DFT results

compound & space group & theory & E_form [eV/atom] \\
\hline
Nb₁₁Ru & Immm, no. 71 & DFT-r2SCAN & -0.09 \\